DFT results

When Ti4TaN4 in I4/m is calculated with r²SCAN+rVV10, for its lowest face, the surface energy is 1.95 J/m² and the work function is 3.02 eV.
We ran r²SCAN, for its lowest face on Pd₂CdIn₂ in P-3m1 and found that its surface energy is 0.95 J/m² and its work function is 4.34 eV.
When La4ON2 in R-3m is calculated with r²SCAN+rVV10, for its lowest face, the surface energy is 0.66 J/m² and the work function is 3.31 eV.
We ran r²SCAN+rVV10, for its lowest face on BaMg₄Si₃ in P4/mmm and found that its surface energy is 0.87 J/m² and its work function is 3.52 eV.
When Hf₁₁N₁₂ in P-1 is calculated with r²SCAN, for its lowest face, the surface energy is 1.47 J/m² and the work function is 2.22 eV.
We ran r²SCAN, for its lowest face on D019 Ti₃Ga and found that its surface energy is 2.03 J/m² and its work function is 4.10 eV.
We ran r²SCAN+rVV10, for its lowest face on CaHg2 in P6/mmm and found that its surface energy is 0.80 J/m² and its work function is 3.38 eV.
We ran PBEsol, for its lowest face on Y₂AuGe in Amm2 and found that its surface energy is 0.96 J/m² and its work function is 2.92 eV.
We ran r²SCAN+rVV10, for its lowest face on Sc₁₀Sb₃Te₃ in P2₁/m and found that its surface energy is 1.01 J/m² and its work function is 3.63 eV.
When Mg₁₄AlSn in P-6m2 is calculated with r²SCAN, for its lowest face, the surface energy is 0.51 J/m² and the work function is 3.66 eV.
When TiGe in Pnma is calculated with r²SCAN+rVV10, for its lowest face, the surface energy is 1.36 J/m² and the work function is 4.41 eV.
We ran r²SCAN+rVV10, for its lowest face on LaAgOTe in P4/nmm and found that its surface energy is 0.69 J/m² and its ionisation energy of the face is 4.01 eV.
We ran r²SCAN, for its lowest face on Zr₃Si₂ in P4/mbm and found that its surface energy is 1.96 J/m² and its work function is 3.94 eV.
We ran r²SCAN, for its lowest face on Ruddlesden-Popper Sr₃Fe₂O₆ and found that its surface energy is 0.74 J/m² and its ionisation energy of the face is 3.69 eV.
When Ni₂InO₄ in Fd-3m is calculated with r²SCAN, for its lowest face, the surface energy is 1.17 J/m² and the work function is 4.98 eV.
When Al2Mo3O12 in Pbcn is calculated with r²SCAN+U, for its lowest face, the surface energy is 0.36 J/m² and the ionisation energy of the face is 8.46 eV.